[GGA-PBEsol] Sc₂PtSn, (110)-oriented film, ≈9-Å-thick layer with the outermost Sc substituted by Y, indices in the ordered crystal's lattice basis: mean distance to the nearest neighbour = 2.827 Å, height between the outermost atoms = 7.334 Å, distance from a replaced site to the nearest atom of the rest of the film = 2.880 Å
[GGA-PBEsol] SrAl₂TiO₆ [C2/c], (010) face, 11.0 Å thick: mean distance to the nearest neighbour = 1.872 Å, distance between the film's outermost nuclei = 10.16 Å, shortest distance between two atoms = 1.796 Å